formula; symmetry; case; functional; VBM-referenced binding energy (BE) [eV]; binding energy shift ΔEB [eV]; initial-state shift [eV]; final-state screening contribution to the chemical shift [eV]
InSbS3; Pnma; In 3d core level, reference: indium, in space group 139; DFT (r2SCAN); 443.49; -0.41; -1.24; 0.83